Computed values

compound & symmetry & case & theory & calculated band gap [eV] \\
\hline
Rb2CdF2I2 & I4/mmm & -1.5% biaxial strain in the (001) plane, other dimensions held & DFT-LDA & 2.2 \\
Zr$_2$Pd$_2$AlSb & #122 & - & r2SCAN meta-GGA & 0.7 \\